First-principles data

r²SCANh run on monoclinic Mg2Ge2As3P (C2) finished: calculated direct gap Eg^dir = 1.97 eV, bandgap calculated with spin–orbit coupling (SOC) = 1.93 eV, mass density = 3.92 g/cm3, formation energy ΔEcp relative to the most competing phases = 10 meV atom⁻¹
r2SCAN meta-GGA run on triclinic Co13Ni2 (P-1), (001) face (remark: on (001), O next to Co, H to Co and Ni) finished: r2SCAN E_act for H2O_ads dissociation = 0.78 eV, ΔE‡_diss from H2O(g) (r²SCAN) = 0.28 eV, final-state energy for H2O dissociation onto adjacent sites (r2SCAN) = -0.97 eV, H2O dissociation TS energy (r2SCAN) = 0.283 eV
r2SCAN meta-GGA run on Co4Pd3 (R-3m), no spin finished: formation energy per atom = 0.5 eV/atom
r2SCAN meta-GGA run on rhombohedral Ba2BiIrO6 (R-3), (10-14) face finished: E_surf = 0.7 J/m2
B3LYP run on monoclinic Zn16Ga8AsO16N7 (Pm) finished: calculated bandgap energy = 2.1 eV
GGA-PBEsol run on tetragonal CaRh4Ge6 (I-42m) finished: formation energy per atom = -0.6 eV/atom
r2SCAN meta-GGA run on tetragonal Al2MoO6 (P42/mnm), (211) face finished: E_surf = 1.0 J/m2
r2SCAN meta-GGA run on W2Ir3B5 (Imm2) finished: mass density = 15.59 g/cm3, formation energy ΔEcp relative to the most competing phases = -42 meV atom⁻¹, energy of cohesion = 7.20 eV/atom, density of states at the Fermi level = 0.27 per eV per atom
HSE06 hybrid DFT run on cubic Pb8Ti7WO24 (Pm-3m) finished: mass density = 8.72 g/cm3, formation energy ΔEcp relative to the most competing phases = 89 meV atom⁻¹
r²SCAN+U run on rhombohedral MgTi3O6 (R-3) finished: net magnetic moment μ = 0.0 Bohr magnetons per atom
r2SCAN meta-GGA run on α-Ga4GeO8 (C2/m) finished: r2SCAN electronic dielectric constant = 3.62
r²SCAN+rVV10 run on Tl2HfSe3 (P21/m) finished: formation energy per atom = -1.0 eV/atom
r2SCAN meta-GGA run on trigonal CaMgS2 (P3m1), (10-11) face (remark: may be polar) finished: E_surf = 0.7 J/m2
r2SCAN meta-GGA run on monoclinic Ba3TlN (C2/m), (310) face finished: work function φ = 2.6 eV
r2SCAN meta-GGA run on monoclinic Y2FeCrO6 (P21/c), neutral Va_Cr defect finished: vacancy-induced change in total magnetic moment = 2 Bohr magnetons
r2SCAN meta-GGA run on monoclinic Sr8Fe3N8 (C2/m) finished: formation energy per atom = -0.8 eV/atom